According to PBEsol on HSE06 geometries, a La monovacancy in hexagonal La2O3 (P-3m1) (charge -2, spin 1/2, about Cs symmetry, nucleus: La with 7 O at 2.33 to 2.78 Å, 2.78 Å from the atom with the most spin) (remark: this charge is never the stable one; the state is in doubt; the isotropic part lacks core polarization) has an A_iso(¹³⁹La) of -2.39 MHz and a ¹³⁹La dipolar hyperfine term A_dip (A∥ = A_iso + 2A_dip) of 5.83 MHz.